Computed values

According to DFT-r2SCAN, the neutral Al self-interstitial (Al_{i}) in RaAlO6I (space group P312, No. 149) (27-atom supercell, referenced to the pure elements) (remark: doubtful: the cell's symmetry or starting geometry may have kept it from a lower structure) has a defect formation energy of 3.07 eV.

According to DFT-PBEsol, a neutral Si vacancy (V_{Si}) (site 3 of 5) in Si5C (space group P2/m, No. 10) (Si-rich limit, 24-atom supercell) has a defect formation energy of 1.05 eV.

According to DFT-PBEsol, a neutral S vacancy (V_{S}) (site 4 of 4) in Bi5S7 (space group C2/m, No. 12) (Bi-rich limit, 36-atom supercell) (remark: doubtful) has a defect formation energy of 0.44 eV.

According to DFT-PBEsol, a neutral Mn-on-Ti antisite defect (Mn_{Ti}) in Ti2WMn3 (space group P4/mmm, No. 123) (24-atom supercell, referenced to the pure elements) has a defect formation energy of 0.89 eV.

According to PET-OMat-S (machine-learned potential), a neutral Mn vacancy (V_{Mn}) in MnIr3 (space group I4/mmm, No. 139) (Mn-rich limit, 32-atom supercell) has a defect formation energy of 2.36 eV.

According to DFT-r2SCAN, a neutral B interstitial (B_{i}) in SiO2 (space group P1, No. 1) (Si-rich limit, 24-atom supercell) has a defect formation energy of 3.51 eV.

At the SOGGA level, a neutral U-on-W antisite defect (U_{W}) in U2W (space group I4/mmm, No. 139) (W-rich limit, 27-atom supercell) (remark: doubtful: it includes the strain energy of another functional's geometry) shows a defect formation energy of -0.45 eV.

According to DFT-PBEsol, a neutral As vacancy (V_{As}) (8-fold site) in NaBe4As3 (space group R-3m, No. 166) (32-atom supercell, referenced to the pure elements) has a defect formation energy of 2.14 eV.

According to DFT-PBEsol, a neutral Hg vacancy (V_{Hg}) (site 2 of 3) in Cd2Hg3ZnSe6 (space group P3m1, No. 156) (36-atom supercell, referenced to the pure elements) has a defect formation energy of 2.03 eV.

At the DFT-PBEsol level, a neutral Sr-on-Sb antisite defect (Sr_{Sb}) in double perovskite Sr2InSbO6 (40-atom supercell, referenced to the pure elements) (remark: doubtful) shows a defect formation energy of 5.10 eV.

According to DFT-r2SCAN, the neutral Rh self-interstitial (Rh_{i}) in BaRhO6I (space group P312, No. 149) (27-atom supercell, referenced to the pure elements) has a defect formation energy of 2.97 eV.

At the SevenNet-0 (machine-learned potential) level, a neutral Al vacancy (V_{Al}) (next to 5 Al, 4 Cu and 2 Ir) in Ir2Cu3Al5 (space group C2/m, No. 12) (30-atom supercell, referenced to the pure elements) shows a defect formation energy of 1.71 eV.

At the DFT-PBEsol level, a neutral Se vacancy (V_{Se}) (next to 3 Cd and 1 Zn) in MgCdZnSe3 (space group P3m1, No. 156) (48-atom supercell, referenced to the pure elements) shows a defect formation energy of 2.61 eV.

According to r2SCAN+SOC, a neutral Bi-on-Au antisite defect (Bi_{Au}) in AuSnBi (space group F-43m, No. 216) (24-atom supercell, referenced to the pure elements) (remark: doubtful) has a defect formation energy of 1.17 eV.

According to DFT-PBEsol, a neutral C vacancy (site 1 of 3) in Ti6Cr2C3N5 (space group P1) (32-atom cell, from the pure elements) has a defect formation energy of 0.75 eV.

At the LAK level, a neutral Ta interstitial in TaMoSSe3 (space group P3m1) (48-atom cell, from the pure elements) (remark: doubtful: it includes the strain energy of another functional's geometry) shows a defect formation energy of 0.85 eV.